Calculated properties

At the r2SCAN+U level, Sr3Fe2O5Cl2 (I4/mmm) shows an average partial charge on strontium by Bader partitioning of 1.61 e, an average partial charge on iron by Bader partitioning of 1.83 e, an average partial charge on oxygen by Bader partitioning of -1.37 e and an average partial charge on chlorine by Bader partitioning of -0.82 e.
According to r2SCAN+rVV10, HgCs2Sb4S8 (P-1, No. 2) has an average partial charge on cesium by Bader partitioning of 0.84 e, an average partial charge on mercury by Bader partitioning of 0.53 e, an average partial charge on antimony by Bader partitioning of 1.19 e and an average partial charge on sulfur by Bader partitioning of -0.87 e.